## Sc4Pt5Al (P4/mmm, tetragonal)
r²SCAN results
width of hyperbolic range: 0.00 eV
mean interband ε2 from 800 to 2500 nm: 29

## Mg2Rh9Zn (P4/mmm, tetragonal)
r²SCAN results
width of hyperbolic range: 0.00 eV
mean interband ε2 from 800 to 2500 nm: 72

## BaPdSb (I41md, tetragonal)
r2SCAN+rVV10 results
width of hyperbolic range: 0.00 eV
mean interband ε2 from 800 to 2500 nm: 16

## BiAuSe (P3m1, trigonal)
r2SCAN+rVV10 results
width of hyperbolic range: 0.00 eV
mean interband ε2 from 800 to 2500 nm: 59